According to vdW-DF-cx, RbYIn2Br6 [R3] has an average electron effective mass of 2.05 m_e.

At the GGA-PBEsol level, Ti8Co7Ir [I4/mmm, tetragonal] (at a pressure of 16 GPa) shows a density of states within about 0.4 eV of the Fermi energy of 1.121 states/eV per atom, a spin polarization ratio near the Fermi energy of 5.28 % and a largest atomic spin magnetic moment of 0.889 μB.